Calculated properties

| Formula | Symmetry | Theory | Result |
|---|---|---|---|
| orthorhombic Nb2VRh | Ama2, No. 40 | r2SCAN | 11 component of the elastic stiffness tensor in Voigt notation 408 GPa; 12 component of the elastic stiffness tensor in Voigt notation 120 GPa; 13 component of the elastic stiffness tensor in Voigt notation 123 GPa; 22 component of the elastic stiffness tensor in Voigt notation 336 GPa; 23 component of the elastic stiffness tensor in Voigt notation 190 GPa; 33 component of the elastic stiffness tensor in Voigt notation 337 GPa |
| NiRh6Al5 | Cmmm | r2SCAN | 11 component of the elastic stiffness tensor in Voigt notation 373 GPa; 12 component of the elastic stiffness tensor in Voigt notation 122 GPa; 13 component of the elastic stiffness tensor in Voigt notation 148 GPa; 22 component of the elastic stiffness tensor in Voigt notation 380 GPa; 23 component of the elastic stiffness tensor in Voigt notation 148 GPa; 33 component of the elastic stiffness tensor in Voigt notation 344 GPa |
| monoclinic Ca2VF8 | C2/m, No. 12 | r2SCAN+U | 46 component of the elastic stiffness tensor in Voigt notation 13.2 GPa |
| hexagonal YPt2Al3 | P6/mmm, No. 191 | r2SCAN | 11 component of the elastic stiffness tensor in Voigt notation 228 GPa; 12 component of the elastic stiffness tensor in Voigt notation 97.6 GPa; 13 component of the elastic stiffness tensor in Voigt notation 91.3 GPa; 33 component of the elastic stiffness tensor in Voigt notation 272 GPa; 44 component of the elastic stiffness tensor in Voigt notation 71.8 GPa |
| orthorhombic ZnGa3 | Cmmm, No. 65 | r2SCAN | 44 component of the elastic stiffness tensor in Voigt notation 6.8 GPa; 55 component of the elastic stiffness tensor in Voigt notation 10.3 GPa; 66 component of the elastic stiffness tensor in Voigt notation 5.3 GPa |
| Sr6GaSi2 | Immm | r2SCAN | 11 component of the elastic stiffness tensor in Voigt notation 50.9 GPa; 12 component of the elastic stiffness tensor in Voigt notation 12.9 GPa; 13 component of the elastic stiffness tensor in Voigt notation 10.7 GPa; 22 component of the elastic stiffness tensor in Voigt notation 45.5 GPa; 23 component of the elastic stiffness tensor in Voigt notation 10.0 GPa; 33 component of the elastic stiffness tensor in Voigt notation 62.2 GPa |
| orthorhombic CsGdZnTe3 | Cmcm, No. 63 | r2SCAN+rVV10 | 44 component of the elastic stiffness tensor in Voigt notation 6.7 GPa; 55 component of the elastic stiffness tensor in Voigt notation 17.5 GPa; 66 component of the elastic stiffness tensor in Voigt notation 15.6 GPa |
| orthorhombic BaAuIn4 | Cmcm, No. 63 | r2SCAN | 11 component of the elastic stiffness tensor in Voigt notation 84.3 GPa; 12 component of the elastic stiffness tensor in Voigt notation 27.7 GPa; 13 component of the elastic stiffness tensor in Voigt notation 46.6 GPa; 22 component of the elastic stiffness tensor in Voigt notation 89.6 GPa; 23 component of the elastic stiffness tensor in Voigt notation 19.6 GPa; 33 component of the elastic stiffness tensor in Voigt notation 72.5 GPa |